formula  space group  system  method  remark  result
monoclinic ZrO2  P21/c  Cl on O's site next to Ta on Zr's site, charge 0, spin 1, on the O site with 3 Zr at a mean 2.09 Å, about C1 symmetry, nucleus: Zr with 7 O at 2.05 to 2.28 Å, 3.19 Å from the atom with the most spin  HSE  hardly checked against measurements for such a metal; the isotropic part is numerically unsure by about 3 MHz; the isotropic part lacks core polarization  a_iso(⁹¹Zr) 4.11 MHz
free-standing (001) slab of antipolar orthorhombic (Pbca) Hf0.5Zr0.5O2 with 6 cation layers  -  2 HF adsorbed on each side of the slab per 53 Å² cell, Hf and Zr on alternating planes, indexed to a 10.0 × 5.2 × 5.1 Å bulk cell  r2SCAN on r2SCAN+rVV10 geometries  not checked against measurements  surface energy per unit area (mean of both faces, relative to the crystal and free HF at 0 K) 0.13 J m-2; energy with respect to the bulk monoclinic (P21/c) phase and isolated HF at 0 K 76.6 meV per cation; bulk energy of the parent phase with respect to monoclinic P21/c bulk 41.3 meV per cation
reaction Hf(NH2)CpCl* → HfCpCl* + NH2* on Hf/N-terminated HfN(100)  -  -  harmonic transition-state theory on optB88-vdW//rev-vdW-DF2  the same calculation in rev-vdW-DF2 missed its lab check on barriers  log10 of the rate constant of the forward reaction in s⁻¹ at 200 °C 2.5; log10 of the rate constant of the forward reaction in s⁻¹ at 300 °C 4.3; log10 of the rate constant of the forward reaction in s⁻¹ at 400 °C 5.5; log10 of the backward rate constant in site⁻¹ s⁻¹ at 300 °C and unit coverages 9.5
amorphous In-Zn oxide (In:Zn = 2:1)  -  O atom (bonded to 4 In at 2.14 to 2.17 Å), defect-free, quenched sample 5  HSE06 on r2SCAN geometries  such values missed their lab check; a learned potential made the glass; the sign means little, as η is near 1  NQCC C_Q for ¹⁷O -1.94 MHz
amorphous In-Ga-Zn-O (In:Ga:Zn = 1:2:1)  -  O atom (bonded to 1 In and 2 Ga; 2.94 Å from the defect) at interstitial H (charge +1; as a hydroxyl; nearest metals Ga at 2.3 Å, Ga at 2.6 Å, In at 2.7 Å, Ga at 2.8 Å and In at 3.0 Å)  r²SCAN  not checked against measurements; a learned potential made the glass; without the cell's charged background, about 0.2 eV higher per unit of positive charge; with the core hole its sign may differ  O 1s binding energy shift in the initial-state approximation, relative to the O mean in the pristine film 0.19 eV; initial-state O 1s core-level binding energy shift relative to the same atom in the defect-free structure 0.27 eV
zinc-blende GeSi  -  Au-on-Si substitution (AuSi), ordered host, defect in charge state +1, excluding free-carrier scattering  HSE06 (partly with r2SCAN force constants) + T-matrix and Boltzmann transport  the same calculation in r2SCAN missed its lab check on dopants that give free carriers; rough, as its electronic state depends on the k-points; the real, disordered material conducts heat much less well; rough, as an atom is too loosely held to be harmonic; the force constants are rough  defect concentration for a 10% reduction in lattice thermal conductivity at room temperature 2.3e+17 per cm³; defect concentration for a 50% reduction in lattice thermal conductivity at room temperature 6.8e+18 per cm³
A-La2O3  -  Pt-on-La substitution (PtLa)  DD-RSH-CAM  spin-orbit coupling matters here, and is left out; less sure for a partly filled d or f shell; r2SCAN misplaces the host's 4f levels; the host's gap may be too wide  (+1/-1) defect level above the top of the valence band 2.30 eV; (+1/-1) defect level below the bottom of the conduction band 3.93 eV; (-1/-3) defect level above the top of the valence band 4.03 eV; (-1/-3) defect level below the bottom of the conduction band 2.21 eV
H2O adsorbed on Al/Ru-terminated RuAl(110)  -  -  detailed balance with unit sticking on optB88-vdW//rev-vdW-DF2  the same calculation in rev-vdW-DF2 missed its lab check on binding energies  desorption rate constant at 200 °C, log10(k/s⁻¹) 9.8; desorption rate constant at 300 °C, log10(k/s⁻¹) 10.6; desorption rate constant at 400 °C, log10(k/s⁻¹) 11.1
amorphous SiO2 with 4.1 Si-CH3 per nm²  -  O atom (bonded to C and Hf; one of 4 alike) of intact adsorbed Hf(OEt)4, coverage 0.34 per nm²  PBEsol ΔSCF on r2SCAN+rVV10 geometries  its lab check passed, but had no case like this; one small patch, and a learned potential made the glass  BE(O 1s) relative to E_vac of the surface prior to adsorption (single-line experimental calibration) 535.83 eV; XPS chemical shift of O 1s from the substrate component -1.47 eV
amorphous In-Ga-Zn-O (In:Ga:Zn = 2:1:1)  -  O atom (neighbours Ga at 1.86 Å (which has 4 O), Ga at 1.90 Å (3 O), Zn at 1.99 Å (4 O); 3.15 Å from the defect) at an O vacancy with one H 2.6 Å away (charge -1; as H on metal; the missing O was bonded to 1 In, 1 Ga and 2 Zn; the metals nearest to the vacant site are Ga at 1.6 Å, In at 1.7 Å, Zn at 2.2 Å, Zn at 2.3 Å and Zn at 3.6 Å)  HSE06 ΔSCF on r2SCAN geometries  not checked against measurements; a learned potential made the glass; metals trap two of the electrons, and in HSE06 such forms are almost never as stable as charge +1; without the cell's charged background, about 0.2 eV higher per unit of positive charge  XPS chemical shift ΔEb of the O 1s level relative to its mean in the defect-free film 0.25 eV
H_i near the SiO2/Si-strained Si0.5Ge0.5(001) interface  -  site in a-SiO2 at 0.9 Å from interface no. 2, bound to 1 O in the +1 state and to 1 Si in the -1 state  HISS  one site in one model; shallow levels aren't counted; its rebonding leaves an atom further out short of a bond  stable charge state q at EF = EV (Si0.5Ge0.5) 1 e; stable charge state at the CBM of Si0.5Ge0.5 -1 e
Zn on Hf's site near the interface of amorphous HfO2 on amorphous In3GaZn2O8  -  1.7 Å into the amorphous HfO2 from interface 2, at a site bonded to 6 O  TASK  one site in one model; a metastable level in HSE06; involves a charge at which the stack's own anions bond to each other; the same calculation in HSE06 missed its lab check  thermodynamic charge-state transition energy (+1/0) measured from the valence band top of amorphous In3GaZn2O8 0.04 eV; thermodynamic charge-state transition energy (0/-1) measured from the valence band top of amorphous In3GaZn2O8 0.58 eV
niobium-doped rutile GeO2 (P42/mnm), 4.17% Ge-site substitution, 1.5×10²¹ cm⁻³  -  periodic dopants in charge state q = 0, undoped lattice parameters from r2SCAN, w/o SOC  LAK on r2SCAN geometries  not checked against measurements  first moment of the minority-spin Nb d-derived conduction-band level, measured from the VBM 4.69 eV; bottom of the minority-spin Nb d level in the conduction band above the valence band edge 4.42 eV; top of the minority-spin Nb d level in the conduction band above the valence band edge 4.95 eV; occupancy of the minority-spin Nb d resonance in the conduction band 0.0 %; percentage of the minority-spin Nb d level in the conduction band residing on the Nb atom 68 %
gas-phase reaction ZrCl3(OAc) → ZrCl3 + OAc  -  -  CCSD(T)//PBE0-D3(BJ)  not checked against measurements; the program warned about an electronic state  reaction enthalpy for bond cleavage at 298 K 521.6 kJ/mol
bare tetragonal SrTiO3(001), TiO2-ended  -  ordered monolayer of the phosphonic acid C12H27O3P (R-PO(OH)2 → RPO3H* + H*, R = dodecyl, H* on a surface anion), 3.3 × 10¹⁴ molecules/cm², 1 per cell  BEEF-vdW on rev-vdW-DF2 geometries  this kind of calculation missed its lab check; such changes were mostly too negative  coating-induced work function change Δφ from the vacuum level shift under flat-band conditions -0.84 eV
TiN  No. 225  Sb in solid solution, chemical potentials bounded by the elemental phases or spontaneous vacancy formation, competing compounds not considered  optB86b-vdW on r2SCAN geometries  the same calculation in r2SCAN missed its lab check  equilibrium Ea for Ti-vacancy-assisted diffusion from the ground-state site, Ti-rich 5.87 eV; equilibrium activation energy for diffusion by the N vacancy mechanism, relative to its most stable site (Ti-rich limit) 3.53 eV; equilibrium activation energy for diffusion by the Ti vacancy mechanism, relative to its most stable site (N-rich limit) 3.36 eV; equilibrium Ea for N-vacancy-assisted diffusion from the ground-state site, N-rich 11.07 eV